- clean TiN(100) slab, surface Ti atom (bonded to 5 N, and to Zn of the adsorbate; 0.1 Å below the adsorbate-free surface's top heavy atom) beside the adsorbed product of the step ZnEt* → Zn* + Et* (earlier: ZnEt2 dissociates at its bond to Et), coverage 0.86 per nm²: r2SCAN+rVV10 (remark: the product may have lower forms) smallest bond length d(Ti–N) 2.03 Å, largest bond length d(Ti–N) 2.13 Å, Ti–Zn bond length to the adsorbate 2.83 Å